First-principles data

We ran PBEsol on HSE06 geometries on a nickel interstitial in monoclinic HfO2 (space group P21/c, monoclinic) (charge +1, spin 1/2, about Ci symmetry, nucleus: Hf with 7 O at 2.05 to 2.22 Å, 2.93 Å from the atom with the most spin, mean of 2 alike) (remark: hardly checked against measurements for such a metal; the isotropic part lacks core polarization) and found that its isotropic hyperfine coupling constant of ¹⁷⁷Hf is -2.41 MHz and its b(¹⁷⁷Hf) in A∥ = a + 2b is -0.09 MHz. When the CH3C(C)CH3* + O* → CH3C(C)CH2* + OH* step on the (110) surface of Mo is calculated with optB88-vdW//rev-vdW-DF2 (remark: the same calculation in rev-vdW-DF2 missed its lab check), the activation energy relative to the separately adsorbed reactants is 1.28 eV. When interstitial O in α-Al2O3 (space group R-3c) (in its lowest form at each charge) is calculated with DD-r2SCAN (remark: not checked against measurements), the algebraically smallest eigenvalue of Pij, the elastic dipole tensor, in the -2 charge state with EF at the valence-band edge (positive if the crystal expands) is 2.2 eV, the intermediate principal value of the force dipole tensor (elastic dipole, positive for dilation of the crystal) in the -2 charge state, EF at the valence band top is 27.8 eV and the P1 in the -2 charge state for EF = Ev (elastic dipole principal values ordered P1 ≥ P2 ≥ P3, positive for dilatation of the crystal) is 29.9 eV. When a single Cu adatom on two layers of pseudomorphic Ru on Rh(111) is calculated with RPBE (remark: not checked against measurements; the added element's arrangement is assumed), the ΔE_hop, easy direction is 0.092 eV. When the reaction Ru(tmm)(CO)2* + H2 → Ru(tmm)(CO)2(H2) (which leaves the surface) on AlN(0001), with NH2 on three in four of the top Al atoms and NH3 on the rest, carrying the product of Ru(tmm)(CO)3 → Ru(tmm)(CO)2* + CO (lateral cell area: 1.00 nm²) is calculated with ωB97M-V//r2SCAN+rVV10 (remark: not checked against measurements; the polar slab has an unscreened field; the precursor's own reaction is doubtful), the activation barrier relative to the adsorbed state is 0.86 eV, the apparent activation energy relative to the separated reactants is 0.77 eV, the ΔEr for forming the adsorbed products from the non-interacting reactants is -0.08 eV, the reaction energy between isolated reactants and isolated products is 0.46 eV and the gaseous product desorption energy is 0.54 eV. When interstitial O in amorphous In-Ga-Zn oxide (In:Ga:Zn = 5:1:6) (at a site where it rests at charge 0 as a peroxide ion, with O bonded to Zn at 2.15 Å, In at 2.26 Å, Zn at 2.45 Å, and O bonded to Zn at 2.01 Å, In at 2.23 Å, Ga at 2.32 Å) is calculated with HISS (remark: a learned potential made the glass; not checked against measurements, and a related check on crystals missed; a single hole may be bound too weakly; one site in one model; includes a lasting rearrangement of the glass), the transition level ε(0/1−) measured down from the CBM is -0.16 eV, the transition level ε(1−/2−) measured down from the CBM is 1.68 eV, the acceptor ionization energy (0/1−) is 3.18 eV and the transition level ε(1−/2−) measured from the VBM is 1.34 eV. We ran rev-vdW-DF2 on r2SCAN+rVV10 geometries on HF/graphene (one molecule, free-standing sheet, one C6 ring missing, 6 rim C replaced by N) (remark: r2SCAN+rVV10 missed its lab check on the few such cases measured) and found that its adsorption energy at the physisorption minimum (negative for binding) is -0.530 eV. We ran rev-vdW-DF2 on CO-for-Se substitution in a suspended 2H-WSe2 monolayer and found that its equilibrium charge state at midgap is 0.00 e. We ran r²SCAN on oxygen vacancy in amorphous gallium–zinc oxide (Ga:Zn atomic ratio 1:5) (remark: a learned potential made the glass; not checked against measurements) and found that its std. dev. over sites of the lowest single-hop barrier for the vacancy to move, charge +2 is 0.37 eV. When the gas-phase dissociative electron attachment e⁻ + AsCl2(NEtMe) → AsCl2⁻ + NEtMe is calculated with PBE0-D3(BJ)//ωB97X-D3(BJ) (remark: not checked against measurements; a ground state's spin is unsure), the thermochemical onset at 0 K is 0.79 eV. When Sn on In's site with added H near the interface of amorphous HfO2 on amorphous In3GaZn2O8 (1.5 Å into the amorphous In3GaZn2O8 from interface 1) is calculated with HSE (remark: one site in one model), the total spin moment in charge state +1 is 1 μB and the highest Hirshfeld atomic spin density, on Sn, q = +1 is 0.38 μB. When monoclinic P21/c HfO2 with 6.25% cation-site Gd doping and 1.56% of O sites vacant for charge compensation (coherent with the (001) plane of the polar phase at -3% biaxial strain, in its own most stable orientation, one SQS supercell (Hf30Gd2O63)) is calculated with r²SCAN (remark: not checked against measurements), the smallest of the three pseudocubic lattice parameters is 4.898 Å, the intermediate pseudocubic lattice parameter is 5.109 Å and the long-axis lattice parameter of the pseudocubic cell is 5.454 Å. When a surface Ti atom (bonded to 5 N, and to Br of the adsorbate; 0.1 Å below the adsorbate-free surface's top heavy atom; one of 4 alike) beside intact adsorbed HfBr4 on bare TiN(100) (coverage 0.86 per nm²) is calculated with r2SCAN on r2SCAN+rVV10 geometries, the Ti Bader charge (ground state) is 1.78 e and the Bader charge on core-ionised Ti, counting the hole's positive charge is 1.41 e. When an O atom (neighbours Ga at 1.83 Å (which has 4 O), Zn at 1.93 Å (4 O), Zn at 1.94 Å (4 O); 2.43 Å from the defect) at interstitial H (charge -1; as H on metal; nearest metals Ga at 1.6 Å, In at 2.5 Å, In at 2.5 Å, Zn at 2.6 Å and Ga at 2.6 Å) in low-density amorphous InGaZnO4 (5.53 g/cm³) is calculated with HSE06 on r2SCAN geometries (remark: such values missed their lab check; a learned potential made the glass; usually not the lowest form at this charge; the sign means little, as η is near 1), the ¹⁷O quadrupolar coupling constant C_Q is -4.59 MHz and the asymmetry parameter of the nuclear quadrupole interaction is 0.91. When a freestanding Hf0.5Zr0.5O2 membrane with (001) faces and 6 cation layers, derived from the tetragonal P42/nmc polymorph (indexing cell: 3.6 × 3.6 × 5.2 Å, cation order: alternating Hf/Zr planes, biaxial strain: -1.5%, adsorbates: none) is calculated with r2SCAN on r2SCAN+rVV10 geometries (remark: not checked against measurements), the surface energy σ (mean of both faces, relative to the equally strained crystal) is 1.4 J m⁻², the energy relative to the unstrained bulk monoclinic (P21/c) phase is 510.2 meV per cation, the E_bulk(parent crystal, same strain) − E_bulk(monoclinic P21/c, unstrained) is 150.2 meV per cation and the absolute electrostatic potential energy difference between the vacuum regions on either side of the slab is 0.00 eV. We ran ωB97M-V//ωB97X-D3(BJ) on the gas-phase dissociation InH2(NEt2)⁺ → InH(NEt2)⁺ + H (remark: not checked against measurements) and found that its D(0 K) is 1.93 eV. When aluminum on a lattice site paired with gold on a lattice site in Si (charge +1, spin 1/2, about Cs symmetry, nucleus: Si with 4 Si at 2.35 to 2.36 Å, 3.77 Å from the atom with the most spin) is calculated with PBEsol on HSE06 geometries (remark: the isotropic part lacks core polarization), the isotropic hyperfine constant a(²⁹Si) is -7.92 MHz and the anisotropic HF interaction constant b for ²⁹Si (defined by A∥ = a + 2b) is -2.75 MHz. We ran rev-vdW-DF2//r2SCAN+rVV10 on the reaction Ru(chd)(CO)3 → Ru(chd)(CO)3* (between the inhibitors; Ru(chd)(CO)3 = tricarbonyl(1,3-cyclohexadiene)ruthenium) at a full inhibitor layer of (dimethylamino)trimethylsilane (bound by SiMe3(NMe2) → SiC5H14N* + ½ H2; 1.9 per nm²) on bare Ru(0001) slab (lateral cell area: 1.57 nm²) (remark: not checked against measurements; the inhibitors move aside, over an unknown barrier; the top may be a constrained point on the way into the layer) and found that its apparent activation energy relative to the separated reactants is -0.22 eV and its activation barrier relative to the adsorbed state is 0.14 eV. When gaseous BiI2 (name: bismuth diiodide) is calculated with PBE0-D3(BJ)//ωB97X-D3(BJ) (remark: not checked against measurements), the vertical ionization potential is 7.64 eV, the AIE is 7.70 eV and the adiabatic electron affinity (EA_a) is 2.55 eV. When nickel replacing silicon in RuSi (space group Pm-3m, cubic) is calculated with RPBE (remark: it's magnetic in only some functionals), the μ_Ni of the defect atom (local, > 0 if aligned with the cell moment) is 0.00 μB. We ran ωB97M-V//ωB97X-D3(BJ) on the unimolecular decomposition of the isolated W(CO)4(PF3) cation to W(CO)3(PF3) + CO⁺ (remark: not checked against measurements; far from the other functionals) and found that its D(0 K) is 8.11 eV. We ran r²SCAN on sulfur replacing oxygen paired with an oxygen-site vacancy in alpha-quartz SiO2 (in the lowest-energy configuration along its migration path) (remark: a rival form or path lies close; not checked against measurements) and found that its P_min (q = 0), lowest principal value of the elastic dipole tensor Pij (P > 0 for expansion) is -6.7 eV, its P2 (q = 0), elastic dipole tensor eigenvalue with P1 ≤ P2 ≤ P3 (positive for expansion) is 2.7 eV and its elastic dipole tensor, max. principal value (q = 0, > 0 for expansion) is 11.1 eV. When gaseous Ti(NH2)(NMe2)2 (name: amidobis(dimethylamido)titanium) is calculated with ωB97X-D3(BJ), the shortest distance from the central titanium atom to a ligand nitrogen atom is 1.906 Å, the maximum centre-to-ligand Ti–N distance is 1.928 Å, the minimum bond angle θ(N–Ti–N) is 119 deg and the widest N–Ti–N angle is 121 deg. We ran transition-state theory on HSE06-D3(BJ)//r2SCAN+rVV10 on the reaction H* + H* → H2(g) (recombinative desorption) at the two atoms of one dimer (Si-H and Si-H) on hydrogen-covered silicon (001)-2×1 surface with a single phosphorus atom in the nearest like top-layer site without a bond to the reaction site (no H on P, 2.36 nm² surface cell) (remark: r2SCAN+rVV10 missed its lab check on barriers) and found that its log10 of the rate coefficient for crossing the barrier, in s⁻¹, at 400 °C is -5.9, its log10 of the rate coefficient for crossing the barrier, in s⁻¹, at 600 °C is -1.4, its log10 of the rate coefficient for crossing the barrier, in s⁻¹, at 800 °C is 1.4 and its log10 of the rate coefficient for crossing the barrier, in s⁻¹, at 1000 °C is 3.3.